Calculated properties

According to DFT (PBEsol), Nb_4/AlN(10-10) (clean surface) (unreacted with the surface) (remark: the same calculation in r2SCAN+rVV10 missed its lab check; the flat form isn't level) has an energy of the heaped or upright form less the flat-lying form of 1.05 eV. At the r²SCAN+rVV10 level, a surface Si atom (bonded to 4 O, and to N of the adsorbate; 0.1 Å above the adsorbate-free surface's top heavy atom) beside the adsorbed product of the step Hf(NEtMe)4 → Hf(NEtMe)3* + NEtMe* on fully dehydroxylated α-quartz SiO$_2$(0001) face with surface siloxane bridges (coverage 0.70 per nm²) (remark: the product may have lower forms) shows a shortest bond length Si-O of 1.64 Å, a longest bond length Si-O of 1.95 Å and a bond length Si-N (to the adsorbate) of 1.88 Å. According to HSE06 (relaxed in HSE06), the N_O defect in a-Ga-Zn-O (Ga/Zn = 2/1) (at an O site originally bonded to Ga at 1.83 Å, Ga at 1.84 Å, Zn at 2.02 Å) (remark: a learned potential made the glass; not checked against measurements, and a related check on crystals missed; the RPA puts such levels lower in energy; one site in one model) has a transition level below conduction band (+1/-1) of 1.36 eV. According to r2SCAN meta-GGA, ZnO (P63mc) with P on 2.78% of the Zn sites (1.2×10²¹ cm⁻³) (periodic array of neutral dopants, at the undoped r2SCAN lattice, site symmetry m, no spin-orbit coupling) (remark: not checked against measurements; another form is close in energy, and other methods may prefer it) has a band velocity relative to the undoped band's (corrected for the array's band folding, at the Fermi surface) of 0.92, a spectral weight kept by the unfolded band (at the Fermi surface) of 88 %, a share of the band on P (at the Fermi surface) of 2.3 % and a share of the band on the replaced atom before doping (at the Fermi surface) of 1.2 %.